* amorphous HfO2 film surface with an areal OH density of 6.7/nm², reaction O-H* + HfI4 → O-HfI3* + HI at a full inhibitor layer of (dimethylamino)trimethylsilane (bound by SiMe3(NMe2) + H* → SiC3H9* + C2H7N; 2.5 per nm²), less one molecule per cell,, 1.19 nm² cell, gas at 10 Pa: transition-state theory on r2SCAN+rVV10 (remark: not checked against measurements; a higher saddle may lie on the way; a lower path may exist; from a constrained structure, not a true saddle; one patch of a glass that a learned potential made; the rate leaves out the wait in a deeper state, so may be far too fast; the top may be a constrained point on the way into the layer; with estimated vibrations) E_a(from adsorbed state, 250 °C) in the Arrhenius rate law 0.89 eV, log10(A / s⁻¹) for the reaction from the adsorbed state at 250 °C 13.5, log10 of the surface reaction rate constant relative to the adsorbed state, k in s⁻¹, T = 250 °C 4.9, log10 of the reverse rate constant in s⁻¹ at 250 °C -2.3, log10 of the reactive sticking coefficient at 250 °C -1.6